First-principles data

When interstitial N in HfO2 (Pca21) (in the lowest form on its migration path) is calculated with PBEsol (remark: depends on the cell's size; a rival form or path lies close; not checked against measurements), the lowest principal elastic dipole moment at charge -3 and EF = Ev (positive sign: defect expands the lattice) is 4.7 eV, the P2 (principal elastic dipole components ordered P1 ≤ P2 ≤ P3, positive = expansive), q = -3, EF = E_VBM is 14.1 eV and the largest principal value of the elastic dipole tensor in charge state -3 with the Fermi level at the VBM (positive for lattice expansion) is 25.7 eV.